First-principles data

transition-state theory on RPBE with r2SCAN+rVV10's prefactor gives a single tungsten adatom at an A-type step, with its square microfacet, on Ir(111) (remark: the same calculation in r2SCAN+rVV10 missed its lab check on barriers; the prefactor is assumed, and may be tenfold off) a push-out rate per path for descending the step at 25 °C of 970 s⁻¹, a push-out rate per path for descending the step at 100 °C of 79000 s⁻¹, a push-out rate per path for descending the step at 250 °C of 1.2e+07 s⁻¹ and a push-out rate per path for descending the step at 400 °C of 1.9e+08 s⁻¹.